Calculations on an atomically thin sheet of tantalum disulfide (+2% biaxial strain in its plane) with MS2 yield a work function φ of 5.17 eV.
With DFT-PBEsol, we obtain for an atomically thin sheet of GeSc$_{2}$Te$_{4}$ a work function φ of 4.95 eV.
With DFT-PBEsol, we obtain for a sheet of VMo3SeTe7 (remark: doubtful) a work function φ of 4.50 eV.
Calculations on an atomically thin sheet of In$_{2}$SnTe$_{4}$ (on the lattice of SnSc2Te4) with DFT-PBE yield a work function φ of 4.90 eV.
Calculations on an atomically thin sheet of ClNbPPb with BLYP (remark: doubtful) yield a work function φ of 3.43 eV.
Calculations on a two-dimensional (2D) nanosheet of Ga2Cu2SeSTe2 with DFT-PBE (remark: doubtful) yield a work function φ of 4.52 eV.
Calculations on a sheet of MoVS4 (-1% uniaxial strain in its plane, at right angles to a shortest lattice vector) with optB86b-vdW yield a work function φ of 6.09 eV.
With DFT-r2SCAN, we obtain for an atomically thin sheet of Hf$_{2}$SeTe$_{3}$ a work function φ of 4.80 eV.
Calculations on an atomically thin sheet of NbSSe with DFT (LDA) (remark: doubtful) yield a work function φ of 5.89 eV.
Calculations on an atomically thin sheet of Hf$_{2}$Se$_{8}$TaZr (-1% uniaxial strain in its plane, at right angles to a shortest lattice vector) with WC yield a work function φ of 5.15 eV.
With DFT-PBEsol, we obtain for an atomically thin sheet of MoReS$_{4}$ (-0.75% biaxial strain in its plane) a work function φ of 4.52 eV.
With DFT (LDA), we obtain for a 2D form of SnHfZr2Te8 (both in-plane lattice constants changed by -0.8%) a work function φ of 5.36 eV.
Calculations on an atomically thin sheet of MoSeTaTe$_{3}$ with DFT-PBEsol (remark: doubtful) yield a work function φ of 4.89 eV.
Calculations on a sheet of FeBr2 (+3% biaxial strain in its plane) with DFT (LDA) yield a work function φ of 5.33 eV.
Calculations on an atomically thin sheet of Mo$_{2}$SeTe$_{3}$ (+1.5% biaxial strain in its plane) with PBE+D3(BJ) (remark: doubtful) yield a work function φ of 4.48 eV.
Calculations on an atomically thin sheet of BrClCo (+0.5% biaxial strain in its plane) with DFT-PBEsol yield a work function φ of 5.86 eV.
With revPBE, we obtain for a 2D form of Ti2STe2Se (both in-plane lattice constants changed by +0.5%) a work function φ of 4.87 eV.
Calculations on an atomically thin sheet of BrFeMnP with rSCAN (remark: doubtful) yield a work function φ of 5.49 eV.
With DFT-PBEsol, we obtain for a sheet of InGaSTe2 (remark: doubtful) a work function φ of 4.92 eV.
With DFT (LDA), we obtain for a sheet of NiSBr a work function φ of 5.52 eV.
With DFT (LDA), we obtain for an atomically thin sheet of NbS$_{3}$SeW (remark: doubtful) a work function φ of 6.08 eV.
Calculations on an atomically thin sheet of NbSeTe with DFT-PBEsol yield a work function φ of 5.10 eV.
With DFT-PBEsol, we obtain for an atomically thin sheet of HfSe$_{4}$V (+1% uniaxial strain along a shortest lattice vector) a work function φ of 5.38 eV.
With DFT-PBE, we obtain for a sheet of Y2C2IBr (+3% uniaxial strain in its plane, at right angles to a shortest lattice vector, other dimensions held) (remark: doubtful) a work function φ of 4.64 eV.
Calculations on an atomically thin sheet of Au$_{2}$Se$_{2}$Te with DFT (LDA) (remark: doubtful) yield a work function φ of 4.98 eV.
With AM05, we obtain for an atomically thin sheet of S$_{2}$Se$_{2}$SnV (+1.5% uniaxial strain in its plane, at right angles to a shortest lattice vector) a work function φ of 5.54 eV.
Calculations on an atomically thin sheet of MoO$_{4}$Ta (+1.5% biaxial strain in its plane) with DFT-PBEsol yield a work function φ of 7.25 eV.
Calculations on an atomically thin sheet of ReSeTe with revPBE yield a work function φ of 4.00 eV.
Calculations on an atomically thin sheet of HfSSe$_{3}$Sn (on the lattice of HfTiSSe3) with DFT-PBE (remark: doubtful) yield a work function φ of 5.50 eV.
With DFT (LDA), we obtain for an atomically thin sheet of Cu$_{2}$Sb$_{2}$Se$_{5}$ (+2% biaxial strain in its plane) a work function φ of 5.35 eV.
Calculations on an atomically thin sheet of MoS$_{4}$Sn with DFT-PBEsol yield a work function φ of 5.99 eV.
Calculations on an atomically thin sheet of SSeTi (+2.4% uniaxial strain in its plane, at right angles to a shortest lattice vector) with DFT (LDA) (remark: doubtful) yield a work function φ of 5.76 eV.